DFT results

Formula & Symmetry & Functional & Result \\
\hline
Na2TlSbBr6 & R3 & r²SCAN shifted to the HSE06 gap + spin-orbit coupling & refractive index at 589 nm (across c) 2.25; refractive index at 589 nm (along c) 2.24 \\
Ag2 Ga8 Zn3 & Cmmm & r²SCAN & energy of formation 0.09 eV/atom \\
Dy1 Pd1 Sn1 & Pnma & r²SCAN & electrons per atom (filled shells, Sn 5p) 3.0; band centre from the Fermi level (filled shells, Sn 5p) -2.64 eV \\
C1 Co1 Y2 Zn1 & P4/mmm & r²SCAN & mean Bader basin volume (Y) 15.9 Å³; mean Bader basin volume (Co) 17.8 Å³; mean Bader basin volume (Zn) 27.0 Å³; mean Bader basin volume (C) 13.7 Å³ \\
NaMo2O2Cl6 & C2/m & r²SCAN+U+rVV10 & energy of formation -1.48 eV/atom \\
Au1 Ir1 N1 Sr2 & P4/mmm & r²SCAN & elastic constant (C11) 118 GPa; elastic constant (C12) 28.4 GPa; elastic constant (C13) 37.0 GPa; elastic constant (C33) 371 GPa; elastic constant (C44) 24.5 GPa; elastic constant (C66) 24.8 GPa \\
Cu2 Ni1 O24 P6 V3 & P1 & r²SCAN+U & electron mass (at 18° from b) 3.1 m_e; electron mass (at 13° from [110]) 5.9 m_e \\
B2 Co2 Er1 & I4/mmm & r²SCAN & shear modulus 121 GPa; Young's modulus 288 GPa; Poisson ratio 0.19; density 8.95 g/cm³; hydrostatic bulk modulus 151 GPa; universal anisotropy index 0.39 \\